optB88-vdW run on NbSi₃C₄ (space group P3m1), neutral Si-site vacancy (site 1 of 3), 32-atom simulation cell finished: average DOS within approximately ±0.4 eV of the Fermi level = 0.298 states/eV per atom
MACE-MPA-0 (machine-learned potential) run on Ti₂SnGeO₈ (space group Immm) finished: average volume per atom = 11 Å³ per atom
r²SCAN run on SbGaSe₂Te (space group R3m), nanosheet, 1L (remark: doubtful) finished: E_vac − E_CBM = 4.3 eV
PBEsol run on ordered Ta₀.₅Nb₀.₅Sb(010) (space group Imm2), 5.6-Å-thick slab finished: work function = 4.2 eV
PBE run on ordered Hf₀.₅Ti₀.₅C(010) (space group Pmmn), 9.1-Å-thick slab finished: surface energy σ = 1.6 J/m2
PBEsol run on Sn2GeSi (space group R3m), neutral Sn vacancy (next to 1 Si and 3 Sn), 28-atom cell, from the pure elements (remark: doubtful: it includes the strain energy of another functional's geometry) finished: E_f = 0.8 eV
r²SCAN run on ordered Al₀.₇₅Ga₀.₂₅Te, nanosheet finished: IP = 5.1 eV
PET-MAD-S 1.6 (machine-learned potential) run on TiWN (space group P3m1), (11-20) surface, 7.5 Å film finished: surface energy σ = 3.1 J/m2
PBEsol run on HfTi₂N₃ (space group P3̄m1), Cl atom occupying a N lattice site (next to 6 Ti), on 1 of 12 sublattice sites finished: unit-cell edge length a = 3.110 Å, unit-cell edge length c = 7.534 Å, mean dopant-site bond length (CN = 6) = 2.406 Å, change in average atomic volume = 4.871 %
PBE run on RuRhCo2 (space group P4/mmm) finished: C11 = 432.9 GPa, C12 = 103.8 GPa, C13 = 178.6 GPa, C33 = 333.4 GPa, C44 = 181.1 GPa, Poisson's ratio (Hill) = 0.262
PBEsol run on SnGe3Si8 (space group P3m1), neutral Si vacancy (site 3 of 8), 36-atom cell, from the pure elements finished: E_f = 1.3 eV
r²SCAN run on CdNi₂O₄ (space group Fd3̄m) finished: net spin moment = 0.3 Bohr magnetons per atom